1. tetragonal La₂Sb (P4/nmm, #129), neutral La vacancy defect (5-fold site), 24-atom simulation cell: DFT-r2SCAN average displacement of first-nearest-neighbor atoms away from the defect site 0.083 angstrom, displacement d_max of the most displaced host atom 0.102 angstrom
2. monoclinic Ga₅Al₂P₅As₂ (Cm, #8), neutral P vacancy defect (site 1 of 5), 28-atom simulation cell: DFT-r2SCAN average displacement of first-nearest-neighbor atoms away from the defect site -0.172 angstrom, displacement d_max of the most displaced host atom 0.594 angstrom
3. rhombohedral Sc₂PAs (R3̄m, #166), neutral As vacancy defect, 28-atom simulation cell: DFT-r2SCAN average displacement of first-nearest-neighbor atoms away from the defect site 0.069 angstrom, displacement d_max of the most displaced host atom 0.070 angstrom
4. tetragonal Ca₂Pt₃CuAl₄ (P4̄m2, #115), neutral Al vacancy defect (site 1 of 3), 30-atom simulation cell: DFT-r2SCAN average displacement of first-nearest-neighbor atoms away from the defect site -0.007 angstrom, displacement d_max of the most displaced host atom 0.106 angstrom
5. Al7P4As2Sb (R3m), neutral As-on-Al antisite (site 7 of 7), 56-atom cell: DFT-r2SCAN average displacement of first-nearest-neighbor atoms away from the defect site 0.137 angstrom, displacement d_max of the most displaced host atom 0.169 angstrom
6. trigonal InGa₅As₄Sb₂ (P3m1, #156), neutral Ga vacancy defect (site 2 of 5), 36-atom simulation cell: DFT-r2SCAN average displacement of first-nearest-neighbor atoms away from the defect site -0.336 angstrom, displacement d_max of the most displaced host atom 0.384 angstrom
7. triclinic Ga₄Al₄P₇As (P1, #1), neutral Ga vacancy defect (site 3 of 4), 32-atom simulation cell: DFT-r2SCAN average displacement of first-nearest-neighbor atoms away from the defect site -0.022 angstrom, displacement d_max of the most displaced host atom 0.112 angstrom
8. Hf5Se7Te3 (Cm), neutral Te vacancy (site 1 of 3), 30-atom cell: r2SCAN+D3(BJ) average displacement of first-nearest-neighbor atoms away from the defect site 0.317 angstrom, displacement d_max of the most displaced host atom 0.340 angstrom
9. Ti4RhPd (P4/mmm), neutral Rh-on-Ti antisite (next to 4 Pd, 1 Rh and 9 Ti), 54-atom cell: DFT-r2SCAN average displacement of first-nearest-neighbor atoms away from the defect site 0.005 angstrom, displacement d_max of the most displaced host atom 0.054 angstrom
10. tetragonal LiLa₂AuO₂Se₂ (P4̄m2, #115), neutral Au vacancy defect, 32-atom simulation cell: DFT-r2SCAN average displacement of first-nearest-neighbor atoms away from the defect site -0.097 angstrom, displacement d_max of the most displaced host atom 0.159 angstrom
11. cubic CaAg₅ (F4̄3m, #216), neutral Ag vacancy defect (16-fold site), 24-atom simulation cell: DFT-r2SCAN average displacement of first-nearest-neighbor atoms away from the defect site 0.009 angstrom, displacement d_max of the most displaced host atom 0.051 angstrom
12. tetragonal Ta₃Nb₄Fe (P4/mmm, #123), neutral Nb vacancy defect (8-fold site), 32-atom simulation cell: DFT-r2SCAN average displacement of first-nearest-neighbor atoms away from the defect site -0.037 angstrom, displacement d_max of the most displaced host atom 0.051 angstrom
13. cubic Rb₂AgCoCl₆ (Fm3̄m, #225), neutral Ag vacancy defect, 40-atom simulation cell: DFT-r2SCAN average displacement of first-nearest-neighbor atoms away from the defect site 0.013 angstrom, displacement d_max of the most displaced host atom 0.102 angstrom
14. ZnSe (R3m), neutral Zn vacancy (site 2 of 4), 32-atom cell: DFT-r2SCAN average displacement of first-nearest-neighbor atoms away from the defect site -0.075 angstrom, displacement d_max of the most displaced host atom 0.144 angstrom
15. tetragonal Sc₄O₅ (I4/m, #87), neutral O vacancy defect (5-fold site), 36-atom simulation cell: DFT-r2SCAN average displacement of first-nearest-neighbor atoms away from the defect site 0.028 angstrom, displacement d_max of the most displaced host atom 0.074 angstrom
16. monoclinic Cd₅HgSe₄Te₂ (Cm, #8), neutral Se vacancy defect (site 1 of 4), 36-atom simulation cell: DFT-HSE06 average displacement of first-nearest-neighbor atoms away from the defect site -0.224 angstrom, displacement d_max of the most displaced host atom 0.997 angstrom